Simulation summary

crystal, system, functional, remark, molecular adsorption energy (negative if bound) [eV]
"methylated amorphous SiO2 (a model of SiOCH), with 2.8 Si-CH3 and 1.4 OH per nm²", "tricarbonyl(trimethylenemethane)ruthenium adsorbed on a full inhibitor layer of butyl(dimethylamino)dimethylsilane (bound by SiMe2(nBu)(NMe2) + H* → SiC6H15* + C2H7N; 0.7 per nm²), 1.45 nm² cell", r2SCAN+rVV10, not checked against measurements; one patch of a glass that a learned potential made; the slab may have a lower form, -0.64
a-Si3N4 surface bearing 4.3 NH2 groups and 4.3 NH groups per nm², "HfCl4 adsorbed on a full inhibitor layer of benzoic acid (bound by PhCOOH + NH2* → C7H5O2* + NH3; 4.3 per nm²), less one molecule per cell,, in-plane cell area 1.16 nm²", optB88-vdW//r2SCAN+rVV10, not checked against measurements; one patch of a glass that a learned potential made; the slab has a lower form, -0.76
bare Ru(0001) surface, "tetrakis(ethylmethylamido)hafnium adsorbed on a full inhibitor layer of trimethoxy(propyl)silane (bound by Si(nPr)(OMe)3 → SiC6H15O3* + ½ H2; 1.9 per nm²), less one molecule per cell,, in-plane cell area 1.57 nm²", optB88-vdW//r2SCAN+rVV10, "not checked against measurements; the inhibitors move aside, over an unknown barrier", -1.80
bare W(110), "trichloro(cyclopentadienyl)hafnium adsorbed on a full inhibitor layer of butanethiol (bound by BuSH → C4H9* + S* + ½ H2; 2.7 per nm²), less one molecule per cell,, 1.48 nm² cell", rev-vdW-DF2//r2SCAN+rVV10, not checked against measurements, -1.63